formula; space group; case; theory; remark; lowest stable charge [e]
rhombohedral yttrium oxyfluoride; R-3m; interstitial Ni (Ni_i); r2SCAN with HSE06 band edges; a lower state may be missing; -2
zircon-type hafnium silicate; -; Ni dopant on a Hf site (Ni_Hf); DD-RSH-CAM; "a charge may not be stable; this method missed its lab check"; -3
HfZrO4; P21; Ce on Zr's site, an ordered alloy; DD-RSH-CAM; "the carriers may be the host's own; a charge may not be stable; a further charge may be stable; not checked against measurements"; -2
cubic ordered Mg0.75Cd0.25Te; P-43m; interstitial P (P_i), ordered alloy; r2SCAN+rVV10 with HSE06 band edges; a lower state may be missing; -1
monoclinic ordered Ga0.125Al0.875N; Cm; interstitial Ar (Ar_i), ordered alloy; r2SCAN with HSE06 band edges; "the carriers may be the host's own; a lower state may be missing; a further charge may be stable"; 0.00
tetragonal PTO; -; Nb dopant on a Pb site (Nb_Pb); r2SCAN with HSE06 band edges; "a lower state may be missing; a further charge may be stable"; 1
cubic ordered In0.75Al0.25As; P-43m; Au dopant on an In site (Au_In), ordered alloy; r2SCAN+rVV10 with HSE06 band edges; a charge may not be stable; -2
stibnite (antimony sulfide); -; vanadium dopant on a Sb site, substitutional on Wyckoff letter c (multiplicity 4), sulfur coordination number 5, mean neighbour distance 2.70 Å; r2SCAN+rVV10 with HSE06 band edges; "a charge may not be stable; a further charge may be stable; this method missed its lab check"; -4